DFT-r2SCAN predicts that substitutional Te on the Ga site in rhombohedral perovskite GaLaO₃ (substituted fraction x = 1/6) has a M_tot per cell of 1 Bohr magnetons and a largest single-site spin moment (m_max) of 0.326 Bohr magnetons. PET-MAD-S 1.6 (machine-learned potential) gives Ge₂Nb in P6₄22 an elastic constant C44 of 118.7 GPa, a Poisson's ratio (Voigt–Reuss–Hill average) of 0.172, a polycrystalline longitudinal sound velocity of 5.979 km s⁻¹, a vt (polycrystal) of 3.763 km s⁻¹ and a Debye temperature (elastic) of 488.0 K. DFT-HSE06 predicts that a (110) film of MoNb₄ (~10 Å thick ({310} of the parent cubic lattice), outermost Nb replaced by W) has a computed energy band gap of 0.00 eV. rVV10 predicts that GeS₃Sn in P2₁/c has an orientationally averaged effective hole mass (harmonic average) of 0.777 m₀.